With r²SCAN molecular dynamics, we obtain for the recoil ejection of Al from the surface of bare Al(100) (kick along the outward normal to the Al atom, which has 12 Al-Al bonds to the surface and lies 2.03 Å below the highest atom, 1.27 nm² cell at 0 K) (remark: this method missed its lab check on differences between elements' cohesive energies; not converged with the k-mesh; it probably has to squeeze past another atom) a recoil energy threshold of 11.8 eV and a ratio of the threshold recoil energy Tth to the fixed-atom removal energy E_rem of 2.42. With r²SCAN molecular dynamics, we obtain for the recoil ejection of Mo from the surface of Cl-doped ML MoS2, 2.9 nm⁻² of Cl on S sites (Mo launched straight out along the surface normal, 4×Mo-S + 2×Mo-Cl bonds, 1.90 Å under the highest atom, A = 1.40 nm², T = 0 K) (remark: not checked against measurements; it passes close to another atom) a recoil ejection threshold for Mo leaving as MoCl2S of 11.9 eV. With r²SCAN molecular dynamics, we obtain for the recoil ejection of IrO from the surface of Ir(111), with a quarter layer of O in fcc hollows (2×2) (kick along the outward normal to the group IrO as a whole with ligands that it shared with its neighbours, which has 9 Ir-Ir and 2 O-Ir bonds to the surface and whose Ir lies 1.22 Å below the highest atom, 1.02 nm² cell at 0 K) (remark: this method missed its lab check on differences between elements' cohesive energies; the threshold for a recoil of one of its atoms alone could be quite different) a recoil energy threshold of 9.65 eV and a ratio of the threshold recoil energy Tth to the fixed-atom removal energy E_rem of 0.96. Calculations on the recoil ejection of MoH from the surface of surface obtained by adding 3.6 H atoms per nm² to bare Mo(110) (kick along the outward normal to the group MoH as a whole with ligands that it shared with its neighbours, which has 10 Mo-Mo and 2 H-Mo bonds to the surface and whose Mo lies 1.07 Å below the highest atom, 0.84 nm² cell at 0 K) with r²SCAN molecular dynamics (remark: this method missed its lab check on differences between elements' cohesive energies) yield a threshold recoil energy (at which the Mo leaves as Mo) of 7.80 eV. Calculations on the recoil ejection of Ru from the surface of clean RuAl(110) (kick along the outward normal to the Ru atom, which has 4 Ru-Ru and 6 Ru-Al bonds to the surface and is outermost, 1.00 nm² cell at 0 K) with r²SCAN molecular dynamics (remark: not checked against measurements) yield a recoil energy threshold of 7.75 eV and a ratio of the threshold recoil energy Tth to the fixed-atom removal energy E_rem of 1.07. With r²SCAN molecular dynamics, we obtain for the recoil ejection of O from the surface of fluorinated anatase TiO2(101), with 5.2 terminal F and 5.2 bridging F per nm² (kick along the outward normal to the O atom, which has 3 O-Ti bonds to the surface and lies 1.99 Å below the highest atom, 1.16 nm² cell at 0 K) (remark: not checked against measurements) a recoil energy threshold of 11.3 eV and a ratio of the threshold recoil energy Tth to the fixed-atom removal energy E_rem of 1.32. Calculations on the recoil ejection of H from the surface of H-modified Si(100) (5.1 H atoms/nm² added to the clean p(2×2) buckled-dimer surface) (1.18 nm² slab at 0 K, outermost H launched along the outward normal, 1 bond to substrate Si) with r²SCAN molecular dynamics (remark: this method missed its lab check on differences between elements' cohesive energies) yield a recoil energy threshold of 3.61 eV and a ratio of the threshold recoil energy Tth to the fixed-atom removal energy E_rem of 1.03. With r²SCAN molecular dynamics, we obtain for the recoil ejection of O from the surface of bare tetragonal SrTiO3(001), TiO2-ended (kick along the outward normal to the O atom, which has 2 O-Sr and 2 O-Ti bonds to the surface and is outermost, 1.21 nm² cell at 0 K) (remark: not checked against measurements) a recoil energy threshold of 9.96 eV and a ratio of the threshold recoil energy Tth to the fixed-atom removal energy E_rem of 1.13. Calculations on the recoil ejection of SiF3 from the surface of α-cristobalite SiO2(101) with 4.9 F per nm², then modified (O replaced by 2 F: 3.7 per nm²) (center-of-mass impulse on SiF3 along the outward normal, with its Si atom 1.02 Å below the highest atom and 1 Si-O bond to the substrate, cell area 1.63 nm², T = 0 K) with r²SCAN molecular dynamics (remark: not checked against measurements; the threshold for a recoil of one of its atoms alone could be quite different) yield a recoil ejection threshold for Si leaving as SiF3O of 10.6 eV. With r²SCAN molecular dynamics, we obtain for the recoil ejection of F from the surface of initially bare diamond(100), with symmetric dimers (2×1), then modified (added F: 15.8 per nm²) (kick along the outward normal to the F atom, which has 1 F-C bond to the surface and is outermost, 1.01 nm² cell at 0 K) (remark: this method missed its lab check on differences between elements' cohesive energies) a recoil energy threshold of 5.34 eV and a ratio of the threshold recoil energy Tth to the fixed-atom removal energy E_rem of 1.13. Calculations on the recoil ejection of AlF from the surface of rearranged form of amorphous Al2O3 with OH, then modified (OH replaced by F: 3.6 per nm²) (kick along the outward normal to the group AlF as a whole with ligands that it shared with its neighbours, which has 4 Al-O and 1 F-Al bonds to the surface and whose Al lies 2.39 Å below the highest atom, 1.11 nm² cell at 0 K) with r²SCAN molecular dynamics (remark: not checked against measurements; a learned potential made the glass; the threshold for a recoil of one of its atoms alone could be quite different) yield a recoil energy threshold of 28.1 eV and a ratio of the threshold recoil energy Tth to the fixed-atom removal energy E_rem of 2.04. With r²SCAN molecular dynamics, we obtain for the recoil ejection of F from the surface of initially clean MgO(100) in which O is replaced by 2 F, 0.7 per square nanometre (outward normal impulse on an outermost fluorine atom bound to the surface via 2 magnesium neighbors, 1.41 nm² simulation cell at 0 K) (remark: not checked against measurements; it probably comes clear as an ion, and the cost of making it neutral is counted) a recoil energy threshold of 7.11 eV and a ratio of the threshold recoil energy Tth to the fixed-atom removal energy E_rem of 1.03. With r²SCAN molecular dynamics, we obtain for the recoil ejection of Si from the surface of bare Si0.5Ge0.5(100), with buckled dimers (p(2×2)) (kick along the outward normal to the Si atom, which has 3 Si-Ge and 1 Si-Si bonds to the surface and lies 1.55 Å below the highest atom, 1.22 nm² cell at 0 K) (remark: not checked against measurements; it probably has to squeeze past another atom) a recoil energy threshold of 9.43 eV and a ratio of the threshold recoil energy Tth to the fixed-atom removal energy E_rem of 1.27. With r²SCAN molecular dynamics, we obtain for the recoil ejection of N from the surface of bare θ-TaN(0001), ending in Ta (kick along the outward normal to the N atom, which has 6 N-Ta bonds to the surface and lies 1.47 Å below the highest atom, 0.89 nm² cell at 0 K) (remark: not checked against measurements; r2SCAN probably overstates the slab's magnetism; it probably has to squeeze past another atom) a recoil energy threshold of 10.8 eV and a ratio of the threshold recoil energy Tth to the fixed-atom removal energy E_rem of 1.17. With r²SCAN molecular dynamics, we obtain for the recoil ejection of Cl from the surface of GaN(0001) at an Cl coverage of 3/4 relative to the outermost Ga atoms (Cl recoil perpendicular to and away from the surface, site 0.24 Å below the outermost atom, 2 Cl–Ga surface bonds, cell area 1.05 nm², 0 K) (remark: not checked against measurements; the fragment may still share charge with the slab where its flight was stopped) a recoil energy threshold of 4.66 eV and a ratio of the threshold recoil energy Tth to the fixed-atom removal energy E_rem of 1.07. With r²SCAN molecular dynamics, we obtain for the recoil ejection of O from the surface of initially bare Ru(10-10), then modified (added O: 1.1 per nm²) (kick along the outward normal to the O atom, which has 3 O-Ru bonds to the surface and is outermost, 0.92 nm² cell at 0 K) (remark: this method missed its lab check on differences between elements' cohesive energies; r2SCAN probably overstates the slab's magnetism) a recoil energy threshold of 6.10 eV and a ratio of the threshold recoil energy Tth to the fixed-atom removal energy E_rem of 1.07. With r²SCAN molecular dynamics, we obtain for the recoil ejection of N from the surface of β-Si3N4(0001) with 6.0 NH2 and 6.0 NH per nm² (kick along the outward normal to the N atom, which has 3 N-Si bonds to the surface and lies 2.10 Å below the highest atom, 1.50 nm² cell at 0 K) (remark: not checked against measurements) a recoil ejection threshold for N leaving as NH of 12.8 eV. With r²SCAN molecular dynamics, we obtain for the recoil ejection of P from the surface of clean InP(110) (P recoil perpendicular to and away from the surface, site 0.01 Å below the outermost atom, 3 P–In surface bonds, cell area 1.47 nm², 0 K) (remark: not checked against measurements) a recoil energy threshold of 6.45 eV and a ratio of the threshold recoil energy Tth to the fixed-atom removal energy E_rem of 1.19.